DFT results

the decomposition of surface-bound H2O to surface-bound OH and H on Mo(110) with 8.9 coadsorbed Cl atoms per nm² (1.12 nm² cell) was studied in RPBE//rev-vdW-DF2 (remark: the layer rearranges into a higher form than its reference, and a lower one may exist; the barrier may be too high, as the path starts above the reactants' lowest state), where its ETS − E(separately adsorbed products) equals 1.65 eV.